Computed values

[r²SCAN+rVV10//rev-vdW-DF2] reaction HF* → F* + H* on Mo/N-terminated β-Mo2N(001) (remark: the same calculation in rev-vdW-DF2 missed its lab check): forward activation barrier from the adsorbed reactant = 0.06 eV, apparent activation energy relative to the gas-phase reactant = -0.54 eV
[r²SCAN+rVV10//rev-vdW-DF2] elementary step CHCO* + * → CHC* + O* on Ir(211) (remark: the same calculation in rev-vdW-DF2 missed its lab check): forward activation barrier from the adsorbed reactant = 1.64 eV